Compound; Symmetry; Method; Remark; ΔE_f [eV per atom]
barium strontium platinum oxide BaSrPtO3; C2/m; PBEsol; -; -2.1
barium palladium bismuth oxide BaPdBiO6; P312; TM; -; -1.2
ordered ScGa0.5Al1.5P3; P31m; r²SCAN; -; -0.8
SrMg2AsSb; P3m1; vdW-DF; -; -1.0
Sr2Ca2Mg2P2BiSb; Cm; HSE06; -; -1.1
Hg6S5Se; P3m1; PET-MAD-S 1.6 (machine-learned potential); -; -0.2
Zr4AsP; Imma; MACE-MPA-0 (machine-learned potential); -; -0.9
titanium niobium antimonide TiNbSb; I4/mmm; rev-vdW-DF2; -; -0.3
Hf-Ru-Co-Al compound HfRuCoAl; F-43m; PBEsol; -; -0.7
CaCdC4N4S4; C2; vdW-DF-cx; doubtful: it includes the strain energy of another functional's geometry; -0.2
Al4AsBi3; Pmm2; PBEsol; -; 0.0
Ti3MoRu2; Cmmm; HSE06; doubtful: it includes the strain energy of another functional's geometry; -0.7